Computed values

DFT (r2SCAN) gives ordered Hf0.5Ti0.5Ru (space group Fm-3m) a states at Fermi level with spin-orbit coupling of 0.16 per eV per atom and a cohesive energy with spin-orbit coupling of 6.54 eV/atom.
DFT (r2SCAN) gives Sc3RuIr2 (space group P-3m1) a states at Fermi level with spin-orbit coupling of 0.39 per eV per atom and a cohesive energy with spin-orbit coupling of 6.12 eV/atom.